Simulation summary

With LAK on r2SCAN geometries, we obtain for a Zn atom (neighbours O at 1.94, 1.98, 2.05, 2.22 and 2.27 Å; nearest metal Ga at 3.12 Å; 3.34 Å from the defect) at an O vacancy with one H 3.6 Å away (charge 0; as H on metal; the missing O was bonded to 2 Ga and 1 Zn; the metals nearest to the vacant site are Ga at 1.6 Å, Ga at 1.8 Å, Zn at 2.1 Å, Ga at 3.2 Å and Ga at 3.3 Å) in amorphous Ga-Zn-O with Ga:Zn = 2:1 (remark: a learned potential made the glass; this form is never the stable one in HSE06) a s-orbital spin population in the atom's PAW sphere of 0.003 electrons, a p-electron spin moment of the atom within its PAW sphere of 0.003 electrons and a l = 2 spin population in the atom's PAW augmentation sphere of 0.004 electrons. With r2SCAN ΔSCF on r2SCAN+rVV10 geometries, we obtain for a Zn atom (in HOZn; bonded to O, and to 2 O of the surface) of the adsorbed product of the step O-ZnEt* + H2O → O-Zn(OH)* + C2H6 (earlier: ZnEt2 binds at O-H and loses Et as C2H6) on hydroxylated rutile SnO2(110), with 4.7 terminal OH and 4.7 bridging OH per nm² (coverage 0.78 per nm²) (remark: its lab check passed, but had no case like this; its calibration, in a metal, may not carry over; the product may have lower forms) a BE(Zn 2p3/2) relative to E$_{vac}$ of the surface prior to adsorption (single-line experimental calibration) of 1027.47 eV. With LAK on r2SCAN geometries, we obtain for a Zn atom (bonded to 4 O at 1.93 to 2.00 Å) in amorphous In-Ga-Zn-O (In:Ga:Zn = 5:1:6) (defect-free, quenched sample 5) (remark: such values missed their lab check; a learned potential made the glass) a zinc-67 quadrupolar coupling C_Q of 9.8 MHz. Calculations on (010)-oriented α-phase MoO$_3$ (initially adsorbate-free) with 2 Cl substituted per O removed, at 3.1 O removed per nm² (1.29 nm² cell) with r2SCAN+rVV10 (remark: a rebuilt layer, which a real surface needn't reach; from a provisional projection; the slab may be too thin) yield a mean pre-modification ICOHP of the unbroken back bonds to O for a lifted surface Mo atom that binds 3 added Cl of -2.73 eV and a ⟨ICOHP⟩ of intact Mo–O back bonds after modification (lifted surface Mo carrying 3 added Cl) of -5.76 eV. Calculations on the reaction Al(CH3)2Cl2* → Al(CH3)2Cl* + Cl* on Al/Cu-terminated η2-CuAl(001) (axes b < c < a) with r2SCAN+rVV10//rev-vdW-DF2 (remark: this method puts whole depositions too far uphill) yield an energy change of the surface reaction, each species adsorbed on its own of -0.29 eV. With DD-PBE0 on HSE06 geometries, we obtain for the indium–nitrogen complex (InHf–NO) in monoclinic HfO$_2$ (P2$_1$/c, no. 14) (charge +3, spin 1/2, on the O site with 3 Hf at a mean 2.08 Å, about C1 symmetry, nucleus: Hf with 6 O at 2.06 to 2.16 Å and 1 N at 2.43 Å, 2.43 Å from the atom with the most spin) a Voronoi atomic spin population ρ of -0.004 electrons. Calculations on a free film of α-PbO2-type (Pbcn) TiO2 (with water at a chemical potential of -1.0 eV from a free molecule's energy at 0 K, from bulk and surface energies alone) with r2SCAN+rVV10 (remark: this method missed its lab check; probably wrong, as the bulk phases come out in the wrong order) yield a thickness above which it is more stable than the rutile (P42/mnm) phase (at that phase's density) of 2.1 nm. With binary-encounter-Bethe (BEB) theory on G0W0 levels//ωB97X-D3(BJ), we obtain for gaseous TaF5(thf) (name: pentafluoro(tetrahydrofuran)tantalum) (remark: not checked against measurements) a total electron-impact ionization cross section at 100 eV of 21.1 Å², a total electron-impact ionization cross section at 200 eV of 18.4 Å², a total electron-impact ionization cross section at 500 eV of 11.7 Å² and a total electron-impact ionization cross section at 1000 eV of 7.31 Å².